| compound | space group | case | method | remark | isotropic hyperfine constant a(²⁹Si) [MHz] | ²⁹Si anisotropic hyperfine parameter b (with A∥ = a + 2b) [MHz] |
|---|---|---|---|---|---|---|
| diamond cubic Si | Fd3̄m | Pt_Si–C_Si complex, charge -1, spin 1/2, about Cs symmetry, nucleus: Si with 4 Si at 2.35 to 2.37 Å, 3.8 Å from the atom with the most spin, mean of 2 alike | r2SCAN on HSE06 geometries | the isotropic part lacks core polarization | -38.7 | -3.47 |